Computed values

formula & symmetry & system & method & result \\
\hline
Ca2PdZn7 & P-4m2 & neutral Zn vacancy (site 5 of 5), 30-atom cell, from the pure elements & PET-OMat-S (machine-learned potential) & defect formation enthalpy ΔH_f 0.67 eV \\
Ni3CuSn3 & Cm, no. 8 & (010)-oriented surface, 4.0 Å film & r2SCAN & surface energy per unit area 1.10 J m⁻² \\
Ti4AgZn & P4/mmm, no. 123 & - & r2SCAN & V/N 16.6 Å^3/atom \\
Nb2O5 & C2/m & - & PBEsol & bulk modulus B_0 62 GPa \\